formula; symmetry; system; experimental value; functional; remark; result
HfNbInC; P-3m1; -; -; DFT-HSE06; -; average DOS within approximately ±0.2 eV of the Fermi level 0.197 states/eV per atom
Hf2Ga2Al(100) surface; Fdd2; 9.3 Å film; -; BLYP; -; average DOS within approximately ±0.2 eV of the Fermi level 0.666 states/eV per atom
ordered Ba0.5Sr0.5CuO4; P1; -; -; DFT-HSE06; -; calculated band gap Eg 2.36 eV
two-layer pseudowollastonite (monocalcium silicate); C2/c; -; formation enthalpy -377.4 kcal/mol (α (pseudowollastonite), 298 K); DFT-r2SCAN; -; formation enthalpy -3.26 eV atom⁻¹
LaRu2NiGa4; R-3m; -; -; DFT-HSE06; -; calculated band gap Eg 0.00 eV
Mg2Zn3S4Te; R3m; (11-20) surface, 7.9 Å film; -; DFT-r2SCAN; -; γ_surf 0.34 J/m²
manganese gallium oxide(010) surface; C2/m; 7.5 Å film; -; r2SCAN+rVV10; not the ground state; electron affinity χ 3.72 eV
Ba2NiO4(001) surface; I4/mmm; 19.3 Å film; -; DFT (LDA); -; work function Φ 3.32 eV
CdZn2STe2; P3m1; (11-20) surface, 6.4 Å film; -; DFT-HSE06; -; γ_surf 0.32 J/m²
NbTi5Si6; Immm; neutral nitrogen at an interstitial site, 24-atom cell, from the pure elements; -; DFT-r2SCAN; -; defect formation energy -0.20 eV
Mg2GaAl2; P2/m; (001) surface, 6.9 Å film; -; DFT (LDA); -; average DOS within approximately ±0.2 eV of the Fermi level 0.417 states/eV per atom
Rh2Sn3; P63/mmc; -; -; vdW-DF3-opt1; -; average DOS within approximately ±0.2 eV of the Fermi level 0.384 states/eV per atom
Mg2Pd5Al; Pbam; -; -; HLE17; -; average DOS within approximately ±0.4 eV of the Fermi level 0.217 states/eV per atom
InAl3As3Sb; P3m1; (11-20) surface, 4.2 Å film; -; DFT-r2SCAN; -; ionization potential (IP) 5.70 eV
ordered Hg0.6Zn0.4Se0.4Te0.6(010) surface; Cm; 6.5 Å film; -; DFT-r2SCAN; -; electron affinity χ 4.00 eV
Ca6SeTe5(010) surface; C2/m; 19.8 Å film; -; HISS; -; calculated lowest direct bandgap 2.460 eV